Within PET-OMat-S (machine-learned potential), ScTi2VO6 [R3] (R3 order with 88% unlike pairs) is found to have an elastic constant C44 of 79.18 GPa, a highest zone-centre vibration of the computed cell of 590.9 cm⁻¹, an energy relative to the R3 order with 100% unlike pairs of 5.896 meV/atom, a Poisson's ratio (Hill average) of 0.325, a longitudinal speed of sound in a polycrystal of 7.917 km/s and a transverse speed of sound in a polycrystal of 4.035 km/s.
Ti2Fe2Ir2SnAl [P-4m2, #115] (-1% uniaxial strain along [110]) was studied in GGA-PBEsol, where its density of states within about 0.2 eV of the Fermi level equals 0.354 states/eV per atom, its spin polarisation near the Fermi level equals 73.05 %, its largest spin moment on one atom equals 0.590 μB, its energy relative to the unstrained cell equals 0.693 meV/atom and its uniaxial stress, positive in tension equals -1.988 GPa.
C16H15 [P-1, #2] was studied in SevenNet-l3i5+D3(BJ) (machine-learned potential), where its volume equals 9 Å³/atom.
ErSBr [Pmmn, #59] was studied in PBE0-1/3, where its calculated band gap equals 5.0 eV.
Ba2SiO4 [P21/m] (-3.6% biaxial strain in the (100) plane, other dimensions held) was studied in HSE, where its mean electron effective mass equals 0.46 m_e.
Within SCAN, Al2TaC2 [C2/c, #15] is found to have a density of states within about 0.4 eV of the Fermi level of 0.255 states/eV per atom.
Al3B3N3SbP2 [P31m] (+1.5% biaxial strain in the (0001) plane) was studied in r²SCAN, where its volume equals 13 Å³/atom.
Within GGA-PBEsol, Ti4NO [I41md] is found to have a density of states within about 0.4 eV of the Fermi level of 0.547 states/eV per atom.
V4ZrS10 [P-3m1] (-3% biaxial strain in the (0001) plane, other dimensions held) was studied in PBEsol+DMFT, where its largest lasting moment of a d shell in the paramagnet equals 0.485 μB, its largest instantaneous moment of a d shell equals 1.851 μB and its mass enhancement of the quasiparticles equals 1.452.
C4H12Br4FeAs [F-43m, #216] (+1.5% shear strain between [001] and [110]) was studied in r2SCAN+D3(BJ), where its hole mass (harmonic mean over directions) equals 1.215 m_e, its largest spin moment on one atom equals 3.859 μB, its energy relative to the unstrained cell equals 0.051 meV/atom and its shear stress equals 0.070 GPa.
CoPt3Al2 [P4mm] (on the lattice of CoNi3Al2) was studied in r²SCAN (remark: doubtful), where its spin polarisation near the Fermi level equals -32.28 % and its largest spin moment on one atom equals 1.151 μB.
Within r²SCAN, RhSn2 [I4/mcm, #140] (-1% biaxial strain in the (001) plane) is found to have a strain normal to the (001) plane of 0.858 %.
Within PET-OMat-S (machine-learned potential), Mn5Fe2Co7 [P4/mmm, #123] (remark: without LO-TO splitting) is found to have a highest zone-center phonon frequency of 293 cm-1.
WTa [Cmme] (on the lattice of WMo) was studied in GGA-PBEsol, where its calculated band gap equals 0.0 eV.
UAl2 [Fd-3m, #227] (+3% uniaxial strain along [001], other dimensions held) was studied in GGA-PBEsol, where its mean distance to the nearest neighbour equals 2.849 Å, its shortest distance from Al to its first shell of neighbours equals 2.691 Å and its longest distance from Al to its first shell of neighbours equals 2.731 Å.
MnGeO2 [Cmc21] was studied in PBEsol+DMFT, where its largest lasting moment of a d shell in the paramagnet equals 4.772 μB and its largest instantaneous moment of a d shell equals 4.796 μB.
Mg6S5Te [C2, #5] was studied in GGA-PBEsol, where its calculated smallest direct gap equals 2.512 eV.
C6H13ClN2 [Cmc21] was studied in HSE06+D3(BJ) (remark: doubtful), where its hole mass (harmonic mean over directions) equals 6.901 m_e.
Mg2ZnSe2Te [I-4m2] was studied in evGW0@r2SCAN, where its calculated band gap equals 3.4 eV.
Within LDA (VWN), CrFePt6 [P4/mmm, #123] (+1.6% biaxial strain in the (110) plane) is found to have a net magnetic moment of 0.9 μB/atom.
Within DFT-LDA, double perovskite Ba2LuRuO6 is found to have a calculated band gap of 0.0 eV.
LaIrPdSb2 [P4/nmm] was studied in TASK, where its calculated band gap equals 0.0 eV.
Within HSE03, MoCo4Al5 [P4/mmm, #123] (+2.4% biaxial strain in the (001) plane) is found to have a volume of 12 Å³/atom.
Within WC, Pt2Al3 [P6_3/mmc, #194] (at 6 GPa) is found to have a density of states within about 0.2 eV of the Fermi level of 0.397 states/eV per atom.